DFT results

RPBE//rev-vdW-DF2 gives the reaction Rh(acac)(cod)(g) + 3/4 CH3CH2OH(g) → Rh(s) + 7/4 CH2CO(g) + 5 C2H4(g) + CO(g) (acac: acetylacetonate, cod: 1,5-cyclooctadiene) (remark: this method missed its lab check, putting depositions too far uphill) an electronic reaction energy of 4.65 eV, a reaction free energy with each gas at 1 bar (200 °C) of -0.99 eV, a reaction free energy with each gas at 1 bar (300 °C) of -2.03 eV and a reaction free energy with each gas at 1 bar (400 °C) of -3.06 eV.
rev-vdW-DF2//r2SCAN+rVV10 predicts that bis(cyclopentadienyl)dihydridomolybdenum adsorbed on a-SiO2 slab with 4.1 surface OH per nm² (1.45 nm² surface unit cell) (remark: not checked against measurements; one patch of a glass that a learned potential made; the slab has a lower form) has a molecular adsorption energy (negative if bound) of -1.16 eV.
scalar-relativistic r2SCAN gives an isolated neutral F–Os atom pair (energetically lowest electronic state obtained) a highest occupied orbital energy (0.2 Å apart) of -4.83 eV, a highest occupied orbital energy (0.25 Å apart) of -4.87 eV, a highest occupied orbital energy (0.3 Å apart) of -4.76 eV, a highest occupied orbital energy (0.35 Å apart) of -5.29 eV, a highest occupied orbital energy (0.4 Å apart) of -5.31 eV and a highest occupied orbital energy (0.45 Å apart) of -5.18 eV.
GGA-PBEsol predicts that Sn solute substituting for Ta at the edge dislocation with Burgers vector 1/2⟨111⟩ in Ta (No. 229) (b = 1/2⟨111⟩, line direction ⟨112⟩, slip plane (110), defect spacing of 8.0 Å along the line) has a distance from Sn to its nearest atom (at the core) of 2.86 Å, a Löwdin charge of Sn (at the core) of -0.36 e, a distance of its best site from the core's centre of 1.9 Å and an excess Voronoi volume of its best site in the clean core of 11.5 %.